Simulation summary

## one In atom on free-standing monolayer h-BN with a single B vacancy, at 4% biaxial tension
rev-vdW-DF2 on r²SCAN+rVV10 geometries results
remark: not checked against measurements; leaving the opening costs more
through-sheet diffusion barrier from where the atom lands: 0.36 eV

## hexagonal La2O3 (P-3m1), Si on La's site next to Y on La's site, charge +1, atom: Y with 6 O at 2.23 to 2.48 Å, part of the defect
PBEsol ΔSCF on r²SCAN geometries results
remark: such values missed their lab check, which had only other elements
Y 3d core-level binding energy shift relative to substitutional Y on the La site in charge state 0: 0.12 eV

## the second transition state in the aqueous cleavage of the Si-N bond of SiF3-NHSi(NH2)3 (a cluster model of silicon nitride) by water (helped by H3PO4), 3 further explicit waters, etchant at 1 mol/L, associative path; at this point: H transfer
B3LYP-D4/C-PCM results
d(Si–N) for the bond to the leaving group: 1.728 angstrom
imaginary frequency magnitude: 479 cm^-1

## diamond cubic Si (Fd-3m), Ga on Si's site next to interstitial Ni, net spin 1 μB at charge 0 and 0 μB at charge -1
DD-r²SCAN results
configuration-coordinate difference ΔQ between the q = 0 and q = -1 equilibrium geometries: 1.98 amu^½ Å
peak atomic displacement for the 0/-1 charge-state pair: 0.23 angstrom

## bond-breaking step Rh(CH₂CHCH₂)(CO)₂* → Rh(CH₂CHCH)(CO)₂* + hydrogen adatom on rhodium (211) with a preadsorbed CO density of 7.5 nm⁻², 1.07 nm² cell
harmonic transition-state theory on rev-vdW-DF2 results
remark: this method missed its lab check on clean surfaces' barriers; the layer rearranges into a higher form than its reference, and a lower one may exist; the barrier may be too high, as the path starts above the reactants' lowest state; may be too fast, as any rise to the separated fragments isn't counted
log₁₀ of the forward rate constant k_f (s⁻¹) at 200 °C: 5.0
log₁₀ of the forward rate constant k_f (s⁻¹) at 300 °C: 6.4
log₁₀ of the forward rate constant k_f (s⁻¹) at 400 °C: 7.3

## α-cristobalite SiO₂(101) slab with 4.9 single Si–OH groups per square nanometer of surface, reaction O-Sn(iPr)(NMe2)2* + H2O → O-Sn(iPr)(NMe2)(OH)* + HNMe2 (co-reactant's ligand exchange; following O-H* + Sn(iPr)(NMe2)3 → O-Sn(iPr)(NMe2)2* + HNMe2; the grafted Sn is bonded to one O of the surface), 1.63 nm² cell
rev-vdW-DF2//r²SCAN+rVV10 results
remark: r2SCAN+rVV10 missed its lab check on barriers
intrinsic activation energy (adsorbed state to transition state): 0.14 eV
energy of the activated complex with the isolated reactants taken as zero: -0.51 eV
ΔE‡_rev (adsorbed products → TS): 0.20 eV
maximum rise in energy from any state to a later one on the full reaction and desorption profile: 0.65 eV

## gas-phase reaction Ti(NMe2)3(O2CH) → Ti(NMe2)3 + O2CH
CCSD(T)//PBE0-D3(BJ) results
remark: not checked against measurements; a large T1 diagnostic; the program warned about an electronic state
DH_298 (bond dissociation enthalpy): 512.5 kJ mol⁻¹

## O vacancy–N complex in the interface region of Al₂O₃ on 4H-SiC(0001), 0.8 Å into the amorphous Al2O3 from interface 1, the Si face, (0001), of 4H-SiC against Al2O3
r²SCAN results
remark: one site in one model; not checked against measurements
nitrogen binding energy (positive when bound, relative to the free atom) for a charge-conserving reaction at q = +1: 4.11 eV

## SiIOCH₃* → SiOCH₃* + I* on Si-terminated ZrSi₂(021) (c < a < b)
optB88-vdW//rev-vdW-DF2 results
remark: not checked against measurements
reaction energy with each species adsorbed separately: -0.81 eV

## Al₇BN₈ (No. 8), point defect Cᵢ, an ordered alloy
HSE results
remark: a lower state may be missing; a charge may not be stable; the host's gap may be too narrow; this method missed its lab check
(2+/+) charge transition level above the VBM: 2.44 eV
(2+/+) charge transition level below the CBM: 2.60 eV
(+/0) charge transition level above the VBM: 2.66 eV
(+/0) charge transition level below the CBM: 2.38 eV

## reaction H2* → 2 H* on Mo(110) precovered with 1.7 PhMe per nm², 1.75 nm² cell
harmonic transition-state theory on RPBE//rev-vdW-DF2 results
remark: the search may have missed a lower arrangement of the layer
log₁₀ of the forward rate constant k_f (s⁻¹) at 200 °C: 13.0
log₁₀ of the forward rate constant k_f (s⁻¹) at 300 °C: 13.0
log₁₀ of the forward rate constant k_f (s⁻¹) at 400 °C: 13.0
log10 of the site-normalized backward rate constant in s⁻¹ at unit coverages, 300 °C: 3.3
common logarithm of the reaction probability per surface collision from the gas phase at 300 °C, layer blocking not included: -0.6

## reaction RhF6* → RhF5* + F* on Si-terminated MnP-type RhSi(011) (axes b < a < c) precovered with 3.8 N(CH3)2 per nm², 1.58 nm² cell
harmonic transition-state theory on RPBE//rev-vdW-DF2 results
remark: the layer rearranges into a higher form than its reference, and a lower one may exist; may be too fast, as any rise to the separated fragments isn't counted
log₁₀ of the forward rate constant k_f (s⁻¹) at 200 °C: 11.6
log₁₀ of the forward rate constant k_f (s⁻¹) at 300 °C: 11.8
log₁₀ of the forward rate constant k_f (s⁻¹) at 400 °C: 12.0

## HfO₂/SiO₂/(110) Si heterostructure, Hf atom (bonded to 6 O at 2.03 to 2.27 Å; 2.2 Å from the defect's centre; 3.2 Å into the amorphous HfO2 from the SiO2/HfO2 interface nearest the channel's upper face) at an O vacancy (charge +2; 2.9 Å into the amorphous HfO2 from the SiO2/HfO2 interface nearest the channel's upper face) in a stack
r²SCAN ΔSCF on HSE06 geometries results
remark: atoms' shifts narrowly missed their lab check; one small model of the interface; atoms move off their sites; the defect has rebonded away from its first site; a final state kept from drawing electrons into an empty level; the frozen core made Hf's shifts 21% too large in test molecules
Hf 4f core-electron binding energy shift (ΔCEBE), zeroed at the interior average of the amorphous HfO₂ film without the defect: 0.60 eV

## monoclinic hafnium dioxide (No. 14), (Hᵢ–W_{Hf}) defect complex, net spin 2 μB at charge -1 and 1 μB at charge -2, in a metastable form at charge -1
HISS results
remark: the host also self-traps holes; such values missed their lab check
vertical emission energy for radiative hole capture at charge state -2: 4.00 eV

## dimerized Ge(100) (2×1) fully covered by OH/H pairs, one per dimer, with the OH groups in line along one side of the row, N atom (in C8H25HfN4; bonded to 2 C and Hf, and to Ge of the surface) of reacted Hf(NMe2)4 (turned into C8H26HfN4O (with H2O from the slab, on Ge and O)), coverage 0.78 per nm²
r²SCAN+rVV10 results
remark: other products may be lower
N-C bond distance: 1.48 angstrom
N-Hf bond distance: 2.45 angstrom
nitrogen–germanium bond distance to the surface: 1.95 angstrom
z − z(top heavy atom of the adsorbate-free surface): 0.2 angstrom

## the aqueous cleavage of the Ti-O bond of Ti(OH)3-OSi(OH)3 (a cluster model of a silicate of Ti) by HF, 3 further explicit waters, etchant at 1 mol/L, a path on which the metal first binds the new group
ωB97M-V/SMD//B3LYP-D4 results
remark: this method missed its lab check; the metal has fewer neighbors than in many solids, so may react far more easily than its film; the metal may hold too few waters; ωB97M-V's barriers on metals are below measured ones; forms with a further bridge, which can be much lower, were left out
gas-phase ΔE_el part of the activation Gibbs energy at 25 °C: 65.4 kJ mol⁻¹
implicit solvation term in ΔG‡ (25 °C): -19.3 kJ mol⁻¹
ΔZPE‡ at 25 °C: -5.0 kJ mol⁻¹
thermal enthalpy term in the activation free energy at 25 °C: -5.2 kJ mol⁻¹
-TΔS term in the Gibbs free energy barrier at 25 °C: 9.8 kJ mol⁻¹